DFT results

r2SCAN+rVV10 gives a-BCNH (atomic ratio B:C:N:H = 20:12:18:50, 1.810 g/cm3) (remark: a learned potential made the glass) a tensile modulus of 111 GPa, a ⟨CN⟩ of 3.60, a bond length (mean) of 1.512 angstrom, an E_form of -0.385 eV/atom and a pressure of 10 GPa.

r2SCAN+rVV10 gives a-C₀.₆₅B₀.₁₈N₀.₁₇ (3.642 g/cm3) (remark: a learned potential made the glass) a tensile modulus of 925 GPa, a ⟨CN⟩ of 3.95, a bond length (mean) of 1.510 angstrom, an E_form of 0.465 eV/atom and a pressure of 53 GPa.

r2SCAN+rVV10 gives amorphous C85H15 at 2.338 g/cm³ (remark: a learned potential made the glass) a tensile modulus of 311 GPa, a ⟨CN⟩ of 3.25, a bond length (mean) of 1.467 angstrom, an E_form of 0.449 eV/atom and a pressure of 2.0 GPa.

r2SCAN+rVV10 gives a-C₀.₉₅B₀.₀₅ (3.193 g/cm3) (remark: a learned potential made the glass) a tensile modulus of 795 GPa, a ⟨CN⟩ of 3.83, a bond length (mean) of 1.545 angstrom, an E_form of 0.543 eV/atom and a pressure of 5.6 GPa.

r2SCAN+rVV10 predicts that amorphous silicon-carbon (5 at.% Si and 95 at.% C, 3.317 g/cm3) (remark: a learned potential made the glass) has a tensile modulus of 782 GPa, a ⟨CN⟩ of 3.91, a bond length (mean) of 1.579 angstrom, an E_form of 0.568 eV/atom and a pressure of 9.1 GPa.

r2SCAN+rVV10 gives a-C (2.554 g/cm3) (remark: a learned potential made the glass) a tensile modulus of 405 GPa, a ⟨CN⟩ of 3.17, a bond length (mean) of 1.452 angstrom, an E_form of 0.567 eV/atom and a pressure of 2.3 GPa.

r2SCAN+rVV10 gives a-SiC₄ (2.806 g/cm3) (remark: a learned potential made the glass) a tensile modulus of 323 GPa, a ⟨CN⟩ of 3.59, a bond length (mean) of 1.681 angstrom, an E_form of 0.555 eV/atom and a pressure of 4.8 GPa.

r2SCAN+rVV10 predicts that a-BNH (atomic ratio B:N:H = 47:47:6, 2.280 g/cm3) (remark: a learned potential made the glass) has a tensile modulus of 178 GPa, a ⟨CN⟩ of 3.10, a bond length (mean) of 1.459 angstrom, an E_form of -0.920 eV/atom and a pressure of 3.5 GPa.